Crystal, System, Theory, Remark, Smallest bond length d(Co–Co) [Å], Upper end of the Co–Co bond-length range [Å], Co–O bond length to the adsorbate [Å]
clean Co(0001), "surface Co atom (bonded to 9 Co, and to 2 O of the adsorbate; 0.2 Å above the adsorbate-free surface's top heavy atom) beside reacted H2O2 (split into 2 × OH (on Co)), coverage 1.19 per nm²", r2SCAN+rVV10, other products may be lower, 2.43, 2.63, 2.03